Simulation summary

HISS predicts that Pd₃TeSe₃ (No. 8) has a DOS within ~0.4 eV of E_F of 0.326 states/eV per atom and a mixing enthalpy with respect to C2/m Pd₃Te₄ and C2/m Pd₃Se₄ of 6.290 meV atom⁻¹.
PBEsol+SOC predicts that As substituting for C in K2PtC6N6 (P-31m) (1 in 18) has a net magnetic moment of the simulation cell (spin only) of 0.998 μB, a largest atomic spin magnetic moment of 0.417 μB and a largest orbital moment magnitude on any atom of 0.036 μB.
HSEsol predicts that the (100) surface of SrFeB (P4/nmm) (9.2 Å film) has a calculated E_gap of 0.00 eV.
GGA-PBEsol predicts that In6Sn (R-3) has a C33 of 74.32 GPa, a C44 of 3.63 GPa, a polycrystalline Poisson's ratio ν (Hill average) of 0.435, a longitudinal acoustic velocity (polycrystalline average) of 2.679 km/s, a S-wave velocity of the polycrystalline material of 0.911 km/s and a Debye temperature (elastic) of 104.2 K.
HSE gives the (110) surface of Ti2Mo2Ru (I4/mmm) (8.7 Å film) (remark: doubtful: it includes the strain energy of another functional's geometry) a γ_surf of 2.82 J/m2.
GGA-PBEsol gives hexagonal Ni₃In a DOS within ~0.4 eV of E_F of 1.182 states/eV per atom, a near-E_F spin polarization of -18.61 % and a largest atomic spin magnetic moment of 0.176 μB.
HSE predicts that a Cd_Te⁰ center (site 4 of 7) in Pb₃CdSn₃Te₇ (No. 1) (28-atom simulation cell) has a calculated energy gap between occupied and unoccupied states of 0.000 eV.
r²SCAN gives a (010) slab of potassium tetrafluoromanganate(III) (KMnF₄) (No. 14) (11.5 Å thick film) an ionization energy of 5.68 eV.
HSEsol gives the (0001) surface of YLuO3 (R-3) (9.9 Å film) a calculated E_gap of 3.65 eV.
HSE12s gives a Pd_Pt center (6-fold site) in platinum triiodide (PtI₃) (No. 15) (site fraction 1/8) a calculated width of the largest electronic gap close to E_F of 0.809 eV and a calculated energy gap between occupied and unoccupied states of 0.809 eV.
GGA-PBEsol predicts that CuIn2Se3Cl (Cm) has a frequency of the lowest Γ-point optical mode (negative values denote imaginary frequencies) of 39.04 1/cm.
optB88-vdW predicts that a Geᵢ⁰ center in SnGe₁₃ (No. 1) (supercell of 28 atoms, under tin-rich conditions) (remark: doubtful: it includes the strain energy of another functional's geometry) has a ΔE_f of 4.02 eV.